We ran optB86b-vdW on r²SCAN geometries on Re on Nb's site in NbAl3 in I4/mmm (rich limits set by the pure elements or spontaneous vacancies, ignoring other compounds) (remark: not checked against measurements) and found that its solution energy of Re under Nb-rich conditions, relative to bulk Re is 1.23 eV and its solution energy of Re under Al-rich conditions, relative to bulk Re is -0.45 eV.
We ran ωB97M-V/SMD//B3LYP-D4 with 12 explicit outer waters on [Pb(CH2N5)(OH)(H2O)3] in water (roughly square pyramidal, singlet, ligand bound by 1 ring N; ligand, in any protonation state: 5-aminotetrazolate) and found that its total outer-water charge (IAO) is -0.24 e.
We ran LAK on r²SCAN geometries on an O atom (bonded to 1 Ga and 2 Zn; 3.36 Å from the defect) at an O vacancy (charge 0; the missing O was bonded to 4 Zn; nearest metals Zn at 1.6 Å, Zn at 1.8 Å, Zn at 1.9 Å, Zn at 2.6 Å and Ga at 3.5 Å) in amorphous 1:3:6 indium-gallium-zinc oxide (remark: such values missed their lab check; a learned potential made the glass) and found that its ¹⁷O NMR quadrupolar coupling parameter C_Q is 4.56 MHz.
When Hf on Si's site next to interstitial Li in α-quartz SiO2 in P3221 (charge 0, spin 1/2, about C2 symmetry) is calculated with DD-PBE0 on HSE06 geometries (remark: this charge is never the stable one), the spin population summed over all Hf atoms is 0.64 electrons, the spin population summed over all Li atoms is 0.01 electrons, the spin population summed over all O atoms is 0.34 electrons and the spin population summed over all Si atoms is 0.02 electrons.
We ran r²SCAN + Landauer transport on the H-doped Σ13 (510)[001] symmetric tilt GB in fcc Cu (interstitial, 3.07 solute atoms per nm²) (remark: this method missed its lab check on pure metals' clean boundaries; may not be converged) and found that its increase in resistance-area product over the clean boundary is 0.080 fΩ m², its specific resistance (resistance × area) is 0.192 fΩ m², its mean electron reflectivity is 17.8 % and its specific Landauer conductance (per unit area) is 0.9281 ×10¹⁵ S/m².
We ran rev-vdW-DF2 on an ordered monolayer of the phosphonic acid C12H11O3P (R-PO(OH)2 → RPO3H* + H*, R = biphenyl-4-yl, H* on a surface anion) on bare rutile SnO2(110) (2.33 molecules per nm², 1 per cell) (remark: this kind of calculation missed its lab check; sensitive to the slab's thickness; protons moved, so the layer isn't quite the equation's product) and found that its coating thickness t (highest atom of the surface before coating to highest atom of the monolayer, H ignored) is 6.6 Å.
When near-interfacial V_O defect containing 2 added H atoms, m-HfO2(001) on a-SiO2 (0.2 Å into the monoclinic HfO2 from interface 1) is calculated with DFT-HSE06 (remark: one site in one model; the passivant doesn't stay bonded at the defect; the defect moves or rebonds away from this site), the net spin polarization N↑ − N↓ in charge state +4 is 0.00 μ_B.
When an F atom (bonded to Si; one of 2 alike) of intact adsorbed SiF2 on bare, unpassivated NiSi(010) (space group No. 62, Pnma setting, b shortest) (coverage 0.89 per nm²) is calculated with r²SCAN ΔSCF on r²SCAN+rVV10 geometries (remark: not checked against measurements; the thin slab distorts; the surface is metastable, as it has a lower form; at best metastable, as a reacted form is lower), the BE(F 1s) + Φ(adsorbate-free surface) − BE(F 1s, F bonded to Si in SiF2 gas) is -2.86 eV, the F 1s BE shift, initial-state part (adsorbate-free surface WF added, reference: F bonded to Si in gas-phase SiF2) is -0.35 eV and the F 1s BE shift due to final-state effects, referenced to F bound to Si in SiF2 vapor (WF of the adsorbate-free surface added to the BE) is -2.51 eV.
We ran HSE06 on r²SCAN geometries on an H on metal at an O vacancy holding two H (charge +2) in amorphous In-Ga-Zn oxide (In:Ga:Zn = 1:1:4) (remark: such values missed their lab check, which had only other elements; a learned potential made the glass; some sites aren't minima in HSE06) and found that its ²H nuclear quadrupole coupling constant C_Q (mean absolute value, 6 sites) is 0.052 MHz, its min abs(C_Q) for ²H over 6 sites is 0.041 MHz, its upper end of the range of ²H C_Q magnitudes at 6 sites is 0.064 MHz and its 1σ width of the distribution of ²H quadrupolar coupling (C_Q) magnitudes over 6 sites is 0.010 MHz.
When S penetration into stepped Ir(211) (1.4 S atoms/nm², from its most stable site on the surface to that up to 2.15 Å deep) is calculated with BEEF-vdW + harmonic transition-state theory on rescaled rev-vdW-DF2 geometries and vibrations (remark: not checked against measurements; the saddle leads to a state with a displaced host atom), the log10 k (k in s⁻¹) at 200 °C is -30.9, the log10 k (k in s⁻¹) at 300 °C is -23.3 and the log10 k (k in s⁻¹) at 400 °C is -17.9.
When one boron atom introduced into the amorphous Ta2N structure (mean over cells, without zero-point energy) is calculated with PBEsol on rescaled r²SCAN geometries (remark: not checked against measurements; a most stable site has a host atom moved to another place, and a lower one may have been missed; a site's energy may be too low, if the glass itself settled; a learned potential made the glass), the solution energy per solute atom at the energetically preferred site, with respect to α-rhombohedral boron is -1.64 eV.
When one N atom on free-standing monolayer h-BN, 21.8° tilt grain boundary (pentagons and heptagons, B–B bonds) (the relaxed defect's two sides differ, and one is called the upper) is calculated with RPBE-D3(0) on r²SCAN+rVV10 geometries (remark: barely checked against measurements), the binding energy at the most stable site (relative to the free atom, positive if bound) is 4.54 eV, the formation energy at the deepest site with ½ N2 as reference is 0.49 eV and the deepest-site energy referenced to an adatom on the defect-free sheet is -4.13 eV.
When the etch step (*Ge)3GeF + HCl(g) → (*Ge)2GeClF + *GeH (HCl breaking the Ge-Ge back bond) on Ge(111) terminated with one F per outermost Ge atom (1.25 nm² cell) is calculated with transition-state theory on RPBE//r²SCAN+rVV10 (remark: r2SCAN+rVV10 missed its lab check on barriers), the log10(rate/s⁻¹) per free site, from the gas at 1 Torr and 25 °C is -29.7, the log10(rate/s⁻¹) per free site, from the gas at 1 Torr and 250 °C is -15.8 and the log10(rate/s⁻¹) per free site, from the gas at 1 Torr and 600 °C is -8.3.
We ran r²SCAN+rVV10//rev-vdW-DF2 on the elementary step CH3Br* → CH3* + Br* at the Hf/N-terminated (100) surface of HfN (remark: the same calculation in rev-vdW-DF2 missed its lab check; no saddle, as the path falls straight to the products; a reactant or product has no intact minimum) and found that its apparent barrier along the proposed path, referenced to the gas-phase reactant is -1.09 eV.
We ran DFT-r2SCAN on silver-vacancy-assisted migration of silver-site zinc in Ag (path: the lowest for long-range travel) (remark: a rival form or path lies close; the same calculation in PBEsol missed its lab check) and found that its volume of migration, defined as +∂E_m/∂p is 2.4 Å3, its strain derivative of the migration barrier for biaxial strain in the (111) plane (tensile positive), minimum over orientations is -21 meV/%, its maximum ∂E_m/∂ε_biax over orientations, (111) plane, tensile strain positive is -4 meV/%, its lowest (signed) strain coefficient of the migration energy among orientations, under uniaxial tension along [100] is -43 meV/% and its maximum strain derivative of the migration barrier over orientations, uniaxial stress along [100] (tensile strain positive) is 18 meV/%.
When rhenium incorporated on the tantalum sublattice (ReTa) in orthorhombic Ta3N5 (on the 8f site with 6 N neighbours at a mean 2.09 Å) is calculated with DFT-HSE06, the E_ZPL (hole capture, initial charge +1) is 1.35 eV, the relaxation energy for hole capture in charge state +1 is 0.60 eV, the ⟨ħω⟩ (h⁺ capture, initial q = +1) is 67 meV, the lower bound to the Huang-Rhys S factor for hole capture at a centre in charge state +1 is 8.9, the ΔE_b (classical, nonradiative hole capture, q = +1) is 0.24 eV and the peak emission energy E_em for hole capture at charge +1 (if radiative) is 0.75 eV.
When a Ge atom (bonded to 4 O at 1.72 to 1.74 Å; 3.7 Å from the defect's centre; 3.1 Å into the amorphous GeO2 from the interface) at interstitial H (charge -1; 3.9 Å into the amorphous GeO2 from the interface) in a stack of Ge(001) with an overlayer of GeO2 is calculated with HSE06 ΔSCF (remark: atoms' shifts narrowly missed their lab check; one small model of the interface; a bond of the stack has broken; includes this model's interface dipole), the ΔBE(Ge 2p) vs. the interior mean of defect-free Ge is 1.88 eV.
When a Cl atom (in Cl3Si; bonded to Si; one of 2 alike) of reacted SiCl4 (split into Cl3Si (on Ga and N) and Cl (on Ga)) on clean (10-10) surface of GaN (coverage 1.01 per nm²) is calculated with r²SCAN ΔSCF on r²SCAN+rVV10 geometries (remark: its lab check passed, but had no case like this; other products may be lower), the Cl 2p3/2 binding energy (referenced to the vacuum level of the adsorbate-free surface, calibrated to one measured line) is 204.97 eV.
We ran rev-vdW-DF2 on r²SCAN+rVV10 geometries on one Cl atom on free-standing graphene with a divacancy (remark: r2SCAN+rVV10 missed the one such barrier measured; bonds of the sheet break open; partly strain, at r2SCAN+rVV10's lattice constant) and found that its activation energy for crossing the sheet from the site where it lands is 1.88 eV, its energy at the permeation saddle point (free-atom limit taken as zero) is 0.34 eV, its saddle-point energy for passage through the sheet, referenced to ½ Cl2 is 1.76 eV and its transmission transition-state energy referenced to the adsorbed atom on the undefected layer is 1.40 eV.
We ran TASK on r²SCAN geometries on cubic In2O3 (space group Ia-3) in which Mo replaces 3.12% of the In atoms (9.5×10²⁰ cm⁻³) (periodic array of neutral dopants, site beside 6 O, at the undoped r2SCAN lattice, site symmetry -3, no spin-orbit coupling) (remark: not checked against measurements; another form is close in energy, and other methods may prefer it) and found that its computed mean energy of the majority-spin Mo d level in the gap above the valence band edge is 2.59 eV, its computed bottom of the majority-spin Mo d level in the gap, above the valence band edge is 2.41 eV, its computed E_top of the majority-spin Mo d gap level − E_VBM is 2.68 eV, its filling of the majority-spin Mo d level in the gap is 99 % and its molybdenum share of the majority-spin Mo d band in the band gap is 79 %.
When an O atom (bonded to 4 In at 2.20 to 2.33 Å) in non-crystalline In-Zn oxide of metal composition In:Zn = 2:1 (defect-free, quenched sample 6) is calculated with r²SCAN with semicore states (remark: such values missed their lab check; a learned potential made the glass), the ¹⁷O NMR quadrupolar coupling parameter C_Q is 1.74 MHz.
When Si2H6* → SiH3SiH2* + H* on the Si-terminated NiSi2(111) surface with 5.2 CH2CHCH2/nm² preadsorbed (1.15 nm² cell) is calculated with harmonic transition-state theory on rev-vdW-DF2 (remark: this method missed its lab check on clean surfaces' barriers; the surface itself rearranges; the layer rearranges into a higher form than its reference, and a lower one may exist; the layer has a lower arrangement that the search missed; counts from the reactant's rearranged layer; the search may have missed a lower arrangement of the layer), the log₁₀(k_−1/s⁻¹), reverse step, per site with θ = 1 for each reacting adsorbate, T = 300 °C is -0.4.
We ran rev-vdW-DF2//r²SCAN+rVV10 on the reaction Mg(OiPr)* + F* → Mg vacancy + MgF(OiPr)(g) at a top Mg atom (originally bonded to 5 F) on MgF2(110) (1.58 nm² cell) (remark: not checked against measurements) and found that its etch product desorption energy is 5.67 eV.
We ran r²SCAN+rVV10 on antipolar Pbca-Hf0.75Zr0.25O2 with 6.25% of the host cations replaced by magnesium and 3.12% of the oxygen sites left vacant to compensate (stress-free, one quasi-random Hf23Zr7Mg2O62 cell) (remark: not checked against measurements) and found that its shortest edge length of the pseudo-cubic unit cell is 5.004 Å, its intermediate pseudocubic lattice parameter is 5.080 Å and its longest edge of the pseudocubic cell is 5.190 Å.
When the aqueous conversion of [Co(C2HO4)(H2O)5]²⁺ (octahedral, singlet, ligand bound by 1 carboxyl O, protonated at carboxyl O) to [Co(C2HO4)(H2O)4]²⁺ (octahedral, singlet, ligand bound by 2 carboxyl O, protonated at carboxyl O) (balanced by liquid water; ligand, in any protonation state: oxalate) is calculated with LC-ωPBE-D3(BJ)/SMD//B3LYP-D4 with no outer waters (remark: not checked against measurements), the standard Gibbs free energy change at 25 °C is -7.5 kJ mol⁻¹.
When an O atom (bonded to 4 In at 2.13 to 2.32 Å) in amorphous 10:1:1 indium-gallium-zinc oxide (defect-free, quenched sample 5) is calculated with r²SCAN with semicore states (remark: such values missed their lab check; a learned potential made the glass), the ¹⁷O NMR quadrupolar coupling parameter C_Q is -0.81 MHz.
When Na on Mg's site next to a vacancy of O in MgO in Fm-3m (charge 0, spin 1/2, about C4v symmetry, nucleus: O with 6 Mg at 2.09 to 2.11 Å, 4.66 Å from the atom with the most spin, mean of 4 alike) is calculated with DFT-HSE06, the Fermi contact hyperfine coupling a_iso of ¹⁷O is -1.26 MHz, the ¹⁷O anisotropic hfi parameter (A∥ − a)/2 is -0.14 MHz, the ¹⁷O NQCC is -0.04 MHz and the net spin within the atom's Voronoi cell is 0.001 electrons.
We ran r²SCAN ΔSCF on r²SCAN+rVV10 geometries on a C atom (in a molecule with no bond to the surface; bonded to 3 H and N; one of 4 alike) of intact adsorbed SiMe2(NMe2)2 on amorphous Si3N4 (NH2: 4.3 nm⁻², NH: 4.3 nm⁻²) (coverage 0.86 per nm²) (remark: its lab check passed, but had no case like this; one small patch, and a learned potential made the glass; the surface is metastable, as it has a lower form) and found that its C 1s binding energy (referenced to the vacuum level of the adsorbate-free surface, calibrated to one measured line) is 290.03 eV.
When an O atom (bonded to 1 Ga and 2 Zn; 2.83 Å from the defect) at an O vacancy (charge 0; the missing O was bonded to 2 Ga and 1 Zn; nearest metals Zn at 1.5 Å, Ga at 1.9 Å, Ga at 2.4 Å, Ga at 2.9 Å and Zn at 3.2 Å) in non-crystalline Ga-Zn oxide of metal composition Ga:Zn = 1:2 is calculated with DFT-r2SCAN (remark: such values missed their lab check; a learned potential made the glass; includes a lasting rearrangement of the glass), the ¹⁷O NMR quadrupolar coupling parameter C_Q is 4.80 MHz and the quadrupolar asymmetry is 0.30.
When Ti_Al point defect close to the interface of amorphous Al2O3 on amorphous InGaZnO4 (0.5 Å into the amorphous Al2O3 from interface 2, at a site bonded to 4 O) is calculated with HISS (remark: one site in one model; shallow levels aren't counted), the only stable charge state within the gap of amorphous InGaZnO4 is 1 e.
When the elementary step MoOF4* + Zn* ⟶ MoOF3* + ZnF* on Zn-precovered Mo(110) at 14.3 Zn per nm² (1.12 nm² cell) is calculated with RPBE//rev-vdW-DF2 (remark: the barrier may be too low, as DFT didn't follow the whole path; DFT didn't follow the whole path), the reaction barrier referenced to the separately adsorbed reactants is 0.04 eV.
We ran optB86b-vdW on r²SCAN geometries on dissolved Ge in WC in P-6m2 (rich limits set by the pure elements or spontaneous vacancies, ignoring other compounds) (remark: the same calculation in r2SCAN missed its lab check) and found that its equilibrium activation energy Q for diffusion via W vacancies in the W-rich limit, measured from its lowest-energy site is 10.58 eV, its equilibrium E_a for C-vacancy-assisted diffusion from the ground-state site, W-rich is 5.50 eV, its equilibrium E_a for W-vacancy-assisted diffusion from the ground-state site, C-rich is 9.11 eV and its equilibrium activation energy Q for diffusion via C vacancies in the C-rich limit, measured from its lowest-energy site is 5.99 eV.